First-principles data

With TM, we obtain for the (110) facet of cubic PdNiIn2 (space group Fm-3m) (9.0 Å thick) a DOS within ~0.2 eV of EF of 0.481 states/eV per atom.
Calculations on the (11-20) facet of rhombohedral LaPt4CuGa2 (space group R-3m) (8.5 Å thick) with r²SCAN+SOC yield a DOS within ~0.2 eV of EF of 0.510 states/eV per atom.
Calculations on orthorhombic NbW (space group Cmmm) with r²SCAN-L yield a DOS within ~0.2 eV of EF of 0.710 states/eV per atom and a Fermi velocity averaged over the Fermi surface of 6.705 10⁵ m/s.
Calculations on the (100) facet of tetragonal SrAgIn2Sn (space group I4mm) (4.6 Å thick) with HSE06 yield a DOS within ~0.2 eV of EF of 0.432 states/eV per atom.
With PBEsol, we obtain for the (100) facet of tetragonal CoNbGe2 (space group P4/nmm) (7.4 Å thick) a DOS within ~0.2 eV of EF of 0.659 states/eV per atom.
Calculations on a (101) film of Au2In (about 9 Å thick) with PBEsol (remark: doubtful) yield a DOS within ~0.2 eV of EF of 0.372 states/eV per atom.
With r2SCAN, we obtain for the (001) facet of orthorhombic AuCu3In (space group Imma) (6.4 Å thick) a DOS within ~0.2 eV of EF of 0.289 states/eV per atom.
With HSE06, we obtain for the (100) facet of tetragonal V7Co (space group I4/mmm) (8.2 Å thick) a DOS within ~0.2 eV of EF of 0.660 states/eV per atom.